First-principles data

PBE run on B3Al2P5 in C2 finished: CBM effective mass = 0.35 m₀